{"formula": "hexagonal Ga2Pt4ZrSc", "sg": "P-6m2", "xc": "r²SCAN", "Fermi-level DOS projected onto Sc 3d orbitals (per eV per Sc atom)": 0.61, "Fermi-level DOS projected onto Zr 4d orbitals (per eV per Zr atom)": 0.74, "Fermi-level DOS projected onto Pt 5d orbitals (per eV per Pt atom)": 0.19, "Fermi-level DOS projected onto Ga 4s orbitals (per eV per Ga atom)": 0.034, "Fermi-level DOS projected onto Ga 4p orbitals (per eV per Ga atom)": 0.61}
{"formula": "monoclinic FeCo7Ca4Sr4O24", "sg": "Cm", "xc": "r2SCAN+U", "mean Bader atomic volume of strontium [Å³]": 14.7, "mean Bader atomic volume of calcium [Å³]": 11.6, "mean Bader atomic volume of cobalt [Å³]": 6.9, "mean Bader atomic volume of iron [Å³]": 6.5, "mean Bader atomic volume of oxygen [Å³]": 11.7}
{"formula": "tetragonal AlPt5Nb", "sg": "P4/mmm", "xc": "r²SCAN", "mean imaginary dielectric constant ε₂ due to interband transitions at wavelengths of 800 to 2500 nm": 23}
{"formula": "Li5NiOF5", "sg": "P4/mmm", "xc": "r2SCAN+U", "formation energy relative to the convex hull [meV per atom]": 37, "D_calc [g cm⁻³]": 3.41}
{"formula": "trigonal GaCd2Ca3", "sg": "P-3m1", "xc": "r²SCAN", "product of resistivity and electron mean free path along the least favourable axis [×10⁻¹⁶ Ω m²]": 14.5}
{"formula": "Zr2CoRh", "sg": "Pmn21", "xc": "r²SCAN", "Drude plasma energy ħΩ_p [eV]": 2.62, "RMS Fermi velocity [×10⁵ m/s]": 3.16, "bulk resistivity × electron mean free path [×10⁻¹⁶ Ω m²]": 24.1, "smallest intraband plasma frequency [eV]": 2.32, "maximum Drude plasma frequency [eV]": 2.82, "resistivity scaling figure of merit ρλ for the best axis [×10⁻¹⁶ Ω m²]": 20.8}
{"formula": "Pd7B3", "sg": "P63mc", "xc": "r²SCAN", "enthalpy of formation [eV atom⁻¹]": -0.25}
{"formula": "orthorhombic TaSr2N3", "sg": "Cmcm", "xc": "r²SCAN", "zz component of the Sr electric-field-gradient tensor in its principal axis system [×10²¹ V/m²]": -5.85, "asymmetry parameter of the electric field gradient at Sr": 0.08, "Sr NQCC (absolute value) [MHz]": 43.1, "highest nuclear quadrupole resonance frequency of strontium [MHz]": 7.18, "zz component of the Ta electric-field-gradient tensor in its principal axis system [×10²¹ V/m²]": 17.4, "asymmetry parameter of the electric field gradient at Ta": 0.34}
{"formula": "hexagonal Zn3AuPtPdZr3", "sg": "P-6", "xc": "r²SCAN", "nearest-neighbour Au–Zn distance [angstrom]": 2.63, "nearest-neighbour Pd–Zn distance [angstrom]": 2.65, "nearest-neighbour Pt–Zn distance [angstrom]": 2.68, "nearest-neighbour Zr–Pt distance [angstrom]": 2.80}
{"formula": "tetragonal MoZrGaO6", "sg": "P42nm", "xc": "r2SCAN+U", "average volume per atom [Å³/atom]": 11.3}
{"formula": "tetragonal AuIr2Mg2Sc5", "sg": "P4/mbm", "xc": "r²SCAN", "nearest-neighbour Sc–Ir distance [angstrom]": 2.61, "nearest-neighbour Sc–Au distance [angstrom]": 2.93, "nearest-neighbour Mg–Ir distance [angstrom]": 3.02}
{"formula": "monoclinic Al17W4", "sg": "C2/c", "xc": "r²SCAN", "product of resistivity and electron mean free path along the least favourable axis [×10⁻¹⁶ Ω m²]": 68.3}
{"formula": "orthorhombic AuSrO2", "sg": "Pmma", "xc": "r²SCAN", "unscreened plasma energy of the conduction electrons [eV]": 4.27, "minimum unscreened plasma energy over polarizations [eV]": 0.40, "lowest bulk plasmon energy [eV]": 4.23, "onset of interband transitions [eV]": 1.88, "optical transparency window width ΔE above the plasmon [eV]": 0.00, "solar absorptance at zero transmittance [%]": 60}
{"formula": "monoclinic NiFeP4", "sg": "P2/m", "xc": "r²SCAN", "Fermi-level DOS projected onto Fe 3d orbitals (per eV per Fe atom)": 0.23, "Fermi-level DOS projected onto Ni 3d orbitals (per eV per Ni atom)": 0.094, "Fermi-level DOS projected onto P 3p orbitals (per eV per P atom)": 0.11}
{"formula": "CsRe(H3PO4)(HPO4)2", "sg": "P-1", "xc": "r²SCAN", "elastic stiffness C11 [GPa]": 42.1, "elastic stiffness C12 [GPa]": 13.6, "elastic stiffness C13 [GPa]": 13.7, "elastic stiffness C22 [GPa]": 41.5, "elastic stiffness C23 [GPa]": 17.9, "elastic stiffness C33 [GPa]": 40.4}
{"formula": "monoclinic Sn2In2Pt3", "sg": "C2/m", "xc": "r²SCAN", "perceptual lightness L*": 78, "CIE a*": 3, "CIE 1976 b* coordinate": 2, "colour coordinate C* (CIELAB)": 4}
{"formula": "trigonal MoBiYO6", "sg": "P-31c", "xc": "r²SCAN", "average net Bader charge per Y atom [e]": 2.25, "average net Bader charge per Bi atom [e]": 2.08, "average net Bader charge per Mo atom [e]": 2.85, "average net Bader charge per O atom [e]": -1.20}
{"formula": "tetragonal GaMgCu2S4", "sg": "I-42m", "xc": "r²SCAN", "saturation magnetisation μ_0M_s [T]": 0.047, "P(EF) [%]": -42}
{"formula": "PdPt5B3", "sg": "C2/m", "xc": "r²SCAN", "mean Bader atomic volume of palladium [Å³]": 15.3, "mean Bader atomic volume of platinum [Å³]": 17.5, "mean Bader atomic volume of boron [Å³]": 5.6}
{"formula": "tetragonal Ga4Pd3Y", "sg": "P4/mmm", "xc": "r²SCAN", "interband ε2 at 3 eV": 8.6, "interband ε2 at 5 eV": 4.8}
{"formula": "NbFe2B", "sg": "Cmcm", "xc": "r²SCAN", "average net Bader charge per Nb atom [e]": 1.16, "average net Bader charge per Fe atom [e]": -0.10, "average net Bader charge per B atom [e]": -0.97}
{"formula": "hexagonal Ag5Eu", "sg": "P6/mmm", "xc": "r²SCAN", "mean Bader atomic volume of europium [Å³]": 22.1, "mean Bader atomic volume of silver [Å³]": 21.0}
{"formula": "trigonal Al13Mg7", "sg": "P-3m1", "xc": "r²SCAN", "width of the photon-energy range with hyperbolic dispersion [eV]": 0.00, "mean imaginary dielectric constant ε₂ due to interband transitions at wavelengths of 800 to 2500 nm": 107}
{"formula": "orthorhombic InIr5Mg6", "sg": "Cmmm", "xc": "r²SCAN", "N(EF) including spin-orbit coupling [per eV per atom]": 0.31}